First-principles data

crystal & system & theory & total spin moment m$_s$ of the cell [Bohr magnetons] & largest atomic spin magnetic moment [Bohr magnetons] \\
\hline
chalcopyrite AgInS$_2$ & Nb$_{\mathrm{In}}$ center, 1 out of 10 & SCAN & 1.926 & 1.259 \\